Computed values

PBE gives tetragonal Fe3C2 in I4/mmm (+0.5% isotropic strain within the (001) plane) a mean density of states in a window of roughly ±0.2 eV centred on EF of 0.974 states/eV per atom, a spin polarization around the Fermi energy of -43.88 %, a maximum site-projected spin moment of 2.114 Bohr magnetons, an elastic strain energy of 0.673 meV/atom and a mean in-plane normal stress in the tension-positive convention of 2.318 GPa.